Simulation summary

Within r2SCAN+U, orthorhombic Ba1 Co1 O7 Y1 Zn3 (space group Cmc2$_1$, no. 36) is found to have an electron density of states mass of 7.3 m_e, an effective density of conduction states at 300 K of 4.9e+20 per cm³, a distance to the next conduction band of its spin of 0.00 eV, a hole mass of 2.7 m_e, a hole density of states mass of 4.4 m_e and an effective density of valence states at 300 K of 2.3e+20 per cm³.
monoclinic Cs2 O4 Pt1 Rb2 (space group C2/m, no. 12) was studied in r²SCAN, where its electrons per atom (filled shells, O 2p) equals 5.1 and its band centre from the valence band top (filled shells, O 2p) equals -2.61 eV.
tetragonal Cu2 La2 O2 S1 Te1 (space group P4mm, no. 99) was studied in r²SCAN, where its mean Bader charge (La) equals 2.03 e, its mean Bader charge (Cu) equals 0.34 e, its mean Bader charge (O) equals -1.35 e, its mean Bader charge (Te) equals -0.92 e and its mean Bader charge (S) equals -1.12 e.
Within r²SCAN, Y2MgNi4Sn3 (space group P-4m2) is found to have a plasma frequency of 3.95 eV, a rms Fermi velocity of 4.37 ×10⁵ m/s, a resistivity times mean free path of 14.4 ×10⁻¹⁶ Ω m², a lowest plasma frequency of 3.30 eV, a highest plasma frequency of 4.24 eV and a resistivity times mean free path along best axis of 12.2 ×10⁻¹⁶ Ω m².